Q: What does r2SCAN give for interstitial Cl in Al8SbAs7 in F-43m (an ordered alloy)?
A: The nearest-neighbour Cl–Al distance, charge state +1 is 2.20 angstrom and the nearest-neighbour Cl–Al distance, charge state -1 is 2.44 angstrom.